Within DFT-r2SCAN, a substitutional Pb impurity at the Si site (Pb_Si) (site 1 of 7) in SnGe₄Si₇ (P3m1, No. 156) (sublattice concentration 1/28) is found to have a unit-cell parameter a of 3.983 Å, a cell length c of 19.54 Å, a mean distance between the dopant and its 4 nearest neighbours of 2.614 Å and a per-atom volume change ΔV/V_0 of 1.584 %. Hf5RhSb2 (I4/mcm) was studied in DFT-r2SCAN, where its unit-cell parameter a equals 10.94 Å, its cell length c equals 5.562 Å, its D_calc equals 12.37 g/cc, its average nearest-neighbour interatomic distance equals 2.815 Å and its smallest interatomic separation equals 2.781 Å. A substitutional Mg impurity at the Si site (Mg_Si) in CdI2-type SiS₂ (P-3m1, No. 164) (with 11.1% magnesium) was studied in r2SCAN+rVV10, where its unit-cell parameter a equals 3.289 Å, its cell length c equals 5.944 Å, its mean distance between the dopant and its 6 nearest neighbours equals 2.495 Å and its per-atom volume change ΔV/V_0 equals 1.335 %. Within DFT-HSE06, Rb₂MgClBr₃ (Immm, No. 71) is found to have a unit-cell parameter a of 5.033 Å, a cell length b of 5.343 Å, a cell length c of 17.20 Å, a D_calc of 3.378 g/cc, an average nearest-neighbour interatomic distance of 2.862 Å and a mean interatomic distance between chlorine and its 2 nearest neighbouring atoms of 2.517 Å. Ag substituting for Pt in PtNi2Cu5 (Pbam) (1 in 4) was studied in DFT-r2SCAN, where its unit-cell parameter a equals 5.113 Å, its cell length b equals 10.21 Å, its cell length c equals 3.597 Å, its mean distance between the dopant and its 12 nearest neighbours equals 2.594 Å and its per-atom volume change ΔV/V_0 equals 0.351 %. A substitutional Sn impurity at the Ga site (Sn_Ga) in GaAl₅ (P-6m2, No. 187) (sublattice concentration 1/4) was studied in DFT-r2SCAN, where its unit-cell parameter a equals 2.861 Å, its cell length c equals 14.12 Å, its mean distance between the dopant and its 12 nearest neighbours equals 2.932 Å and its per-atom volume change ΔV/V_0 equals 2.924 %. NdFe₂Si₂ (I4/mmm, No. 139) was studied in DFT-PBEsol, where its unit-cell parameter a equals 3.961 Å, its cell length c equals 9.459 Å, its D_calc equals 6.985 g/cc, its average nearest-neighbour interatomic distance equals 2.420 Å and its smallest interatomic separation equals 2.255 Å. Within DFT-r2SCAN, a substitutional Lu impurity at the Sr site (Lu_Sr) (9-fold site) in Sr₂BN₂F (Pnma, No. 62) (sublattice concentration 1/16) is found to have a unit-cell parameter a of 9.687 Å, a cell length b of 3.908 Å, a cell length c of 10.30 Å, a mean distance between the dopant and its 9 nearest neighbours of 2.502 Å and a per-atom volume change ΔV/V_0 of -0.755 %. PdNi₅PtGe₄ (P3m1, No. 156) was studied in DFT-r2SCAN, where its unit-cell parameter a equals 3.924 Å and its cell length c equals 11.17 Å. Within DFT-PBEsol, a substitutional In impurity at the Pb site (In_Pb) (site 2 of 3) in ordered PbSe₀.₇₅Te₀.₂₅ (Imm2, No. 44) (sublattice concentration 1/16) is found to have a unit-cell parameter a of 6.162 Å, a cell length b of 12.36 Å, a cell length c of 6.195 Å, a mean distance between the dopant and its 6 nearest neighbours of 3.023 Å and a per-atom volume change ΔV/V_0 of -0.839 %. Li substituting for Au in Au2Cu13 (P-1) (1 in 4) was studied in DFT-r2SCAN, where its unit-cell parameter a equals 5.751 Å, its cell length b equals 5.781 Å, its cell length c equals 6.331 Å, its mean distance between the dopant and its 12 nearest neighbours equals 2.580 Å and its per-atom volume change ΔV/V_0 equals -1.664 %. Within r2SCAN+D3(BJ), a substitutional I impurity at the Te site (I_Te) (next to 3 In) in ordered In₀.₆₂₅Ga₀.₃₇₅Te₀.₂₅Se₀.₇₅ (P3m1, No. 156) (sublattice concentration 1/6) is found to have a unit-cell parameter a of 3.998 Å, a cell length c of 33.67 Å, a mean distance between the dopant and its 3 nearest neighbours of 2.970 Å and a per-atom volume change ΔV/V_0 of 0.242 %. Within DFT-r2SCAN, Ca₂AsH (Cmcm, No. 63) is found to have a unit-cell parameter a of 4.116 Å, a cell length b of 12.66 Å and a cell length c of 6.478 Å. Within DFT-r2SCAN, Mn substituting for Co (site 1 of 3) in Ru2RhCo3Al6 (P1) (1 in 9) (remark: doubtful) is found to have a unit-cell parameter a of 2.975 Å, a cell length b of 6.486 Å, a cell length c of 8.201 Å and a mean distance between the dopant and its 14 nearest neighbours of 2.723 Å. Within DFT-r2SCAN, chalcopyrite AgGaS2 (I-42d) is found to have a unit-cell parameter a of 5.751 Å and a cell length c of 10.40 Å. Experiment gives AgGaS2 (I-42d) a = 5.755 Å. Within DFT-r2SCAN, a substitutional Sr impurity at the La site (Sr_La) in LaPd₂Au (Pmma, No. 51) (sublattice concentration 1/8) is found to have a unit-cell parameter a of 5.414 Å, a cell length b of 4.369 Å, a cell length c of 6.982 Å, a mean distance between the dopant and its 13 nearest neighbours of 3.308 Å and a per-atom volume change ΔV/V_0 of 0.264 %.